Simulation summary

formula	case	method	remark	nuclear quadrupole coupling constant C_Q of ⁷¹Ga [MHz]
amorphous In-Ga mixed oxide with a molar In-to-Ga ratio of 1:2	Ga atom (bonded to 5 O at 1.86 to 2.14 Å), quenched sample no. 5, free of defects	HSE06 on r²SCAN geometries	such values missed their lab check; a learned potential made the glass; the sign means little, as η is near 1	21.4